First-principles data

B₄SbP₃ in No. 215 was studied in DFT-PBEsol, where its G_Hill equals 132.9 GPa, its aggregate Young's modulus Y (VRH) equals 306.9 GPa, its C11 equals 290.9 GPa, its C12 equals 76.81 GPa and its C44 equals 153.6 GPa. Within PBE+D3(BJ), NbWMo₂Se₈ in No. 25 (-1.5% biaxial strain in the (010) plane) is found to have an E(ε) − E(0) of 6.682 meV atom⁻¹ and an average in-plane stress (tensile positive) of -3.435 GPa.